First-principles data

Q: What does HSE06 give for the (11-20) surface of In3Ga2PSb4 (R3m) (4.4 Å film)?
A: The calculated direct band gap is 1.970 eV.

Task: estimate the TASK result for a (100) slab of AuAsO4 (I-4, #82) (9.0 Å thick film).
Answer: calculated direct band gap 2.214 eV

Task: estimate the PBEsol result for orthorhombic CsO4I.
Answer: calculated direct band gap 2.583 eV

Task: estimate the HSE06 result for a (101) slab of TlAlPo2 (I4/mcm, #140) (10.7 Å thick film).
Answer: calculated direct band gap 1.534 eV